{"compound": "orthorhombic Ge3Ni5Pd", "space_group": "Amm2", "method": "SOGGA", "ΔEf [eV per atom]": -0.40}
{"compound": "NaLiBe2As2", "space_group": "P-3m1", "system": "neutral As-on-Be antisite, 54-atom cell", "method": "DFT-HSE06", "calculated largest gap near EF [eV]": 1.309, "calculated energy gap between occupied and unoccupied states [eV]": 0.000}
{"compound": "monoclinic Ca3Cu7Ga2", "space_group": "C2/m", "method": "DFT-r2SCAN", "lattice parameter a [Å]": 9.148, "cell length b [Å]": 5.282, "c-axis length [Å]": 8.741}
{"compound": "famatinite Cu3S4Sb", "system": "Na(Cu) (site 1 of 2), site fraction 1/12", "method": "DFT-r2SCAN", "lattice parameter a [Å]": 5.448, "c-axis length [Å]": 10.71, "mean distance between the dopant and its 4 nearest neighbours [Å]": 2.587, "ΔV/V (per-atom volumes) [%]": 2.664}
{"compound": "tetragonal AlGeY", "space_group": "I4/mmm", "system": "Cd(Al), site fraction 1/10", "method": "DFT-r2SCAN", "substitutional energy [eV]": 0.29}
{"compound": "tetragonal Pd5ScTe", "space_group": "P4/mmm", "system": "V(Sc)^{0}, 28-site supercell, all Δμ = 0 relative to the elemental phases", "method": "DFT-HSE06", "remark": "doubtful: it includes the strain energy of another functional's geometry", "E_form [eV]": 4.51}
{"compound": "tetragonal Au2GaLaSi (100) surface", "space_group": "P4/nmm", "system": "6.5 Å thick", "method": "DFT-r2SCAN", "surface energy γ [J/m^2]": 1.19}
{"compound": "monoclinic Ga2InP3", "space_group": "C2/m", "method": "DFT-PBEsol", "ΔEf [eV per atom]": -0.20}